## amorphous In-Zn mixed oxide with a molar In-to-Zn ratio of 5:1, O atom (bonded to 3 In and 1 Zn; 3.27 Å from the defect) at an O vacancy with one H 2.1 Å away (charge -1; as H on metal; the missing O was bonded to 3 In; the metals nearest to the vacant site are In at 1.7 Å, In at 1.8 Å, In at 2.2 Å, In at 3.6 Å and In at 3.9 Å)
r²SCAN results
remark: such values missed their lab check; a learned potential made the glass; the structure isn't a minimum in HSE06; metals trap two of the electrons, and in HSE06 such forms are almost never as stable as charge +1
nuclear quadrupole coupling constant C_Q of ¹⁷O: 1.97 MHz
quadrupolar asymmetry: 0.75

## reduced-density amorphous InGaZnO4 (ρ = 5.53 g cm⁻³), O atom (bonded to 1 In and 2 Ga; 3.48 Å from the defect) at interstitial H (charge +1; as a hydroxyl; nearest metals In at 2.5 Å, In at 2.6 Å, Ga at 2.9 Å, In at 3.2 Å and In at 3.5 Å)
r²SCAN results
remark: such values missed their lab check; a learned potential made the glass
nuclear quadrupole coupling constant C_Q of ¹⁷O: 5.60 MHz
quadrupolar asymmetry: 0.56

## amorphous In-Zn mixed oxide with a molar In-to-Zn ratio of 2:1, O atom (bonded to 2 In and 2 Zn; to 2 In and 1 Zn without the defect; 2.94 Å from the defect) at interstitial H (charge -1; as H on metal; nearest metals Zn at 1.6 Å, Zn at 1.8 Å, Zn at 2.9 Å, In at 2.9 Å and In at 3.1 Å)
r²SCAN results
remark: such values missed their lab check; a learned potential made the glass; usually not the lowest form at this charge
nuclear quadrupole coupling constant C_Q of ¹⁷O: 3.58 MHz
quadrupolar asymmetry: 0.71

## amorphous Ga-Zn mixed oxide with a molar Ga-to-Zn ratio of 5:1, O atom (bonded to 3 Ga; 2.64 Å from the defect) at an O vacancy holding one H (charge +1; as H on metal; the missing O was bonded to 2 Ga and 1 Zn; nearest metals Ga at 1.7 Å, Zn at 2.0 Å, Ga at 2.5 Å, Ga at 2.8 Å and Ga at 3.2 Å)
r²SCAN results
remark: such values missed their lab check; a learned potential made the glass
nuclear quadrupole coupling constant C_Q of ¹⁷O: 6.25 MHz
quadrupolar asymmetry: 0.57

## amorphous In-Ga-Zn oxide (In:Ga:Zn = 3:2:1), O atom (bonded to 1 Ga and 2 Zn; to 1 In, 1 Ga and 2 Zn without the defect; 2.84 Å from the defect) at an O vacancy holding one H (charge -1; as H on metal; the missing O was bonded to 1 In, 1 Ga and 2 Zn; nearest metals Ga at 1.8 Å, Zn at 2.1 Å, In at 2.4 Å, Zn at 2.7 Å and Ga at 3.2 Å)
LAK on r²SCAN geometries results
remark: such values missed their lab check; a learned potential made the glass; it may ionize in a larger cell; metals trap two of the electrons, and in HSE06 such forms are almost never as stable as charge +1
nuclear quadrupole coupling constant C_Q of ¹⁷O: 2.44 MHz

## amorphous In-Ga-Zn oxide (In:Ga:Zn = 2:1:3), O atom (bonded to 2 In, 1 Ga and 1 Zn; 2.62 Å from the defect) at interstitial H (charge -1; as a hydroxyl; nearest metals Zn at 2.6 Å, Zn at 2.6 Å, In at 2.6 Å, In at 2.8 Å and In at 2.8 Å)
HSE06 on r²SCAN geometries results
remark: such values missed their lab check; a learned potential made the glass; it may ionize in a larger cell; metals trap two of the electrons, and in HSE06 such forms are almost never as stable as charge +1; includes a lasting rearrangement of the glass
nuclear quadrupole coupling constant C_Q of ¹⁷O: -3.43 MHz

## amorphous In-Ga mixed oxide with a molar In-to-Ga ratio of 1:5, O atom (bonded to 1 In and 2 Ga at 1.88 to 2.07 Å), sample 8, generated by quenching, no defect introduced
r²SCAN with semicore states results
remark: such values missed their lab check; a learned potential made the glass
nuclear quadrupole coupling constant C_Q of ¹⁷O: 4.07 MHz

## amorphous Ga-Zn mixed oxide with a molar Ga-to-Zn ratio of 2:1, O atom (bonded to 2 Ga and 1 Zn at 1.83 to 2.00 Å), sample 4, generated by quenching, no defect introduced
LAK on r²SCAN geometries results
remark: such values missed their lab check; a learned potential made the glass
nuclear quadrupole coupling constant C_Q of ¹⁷O: 5.16 MHz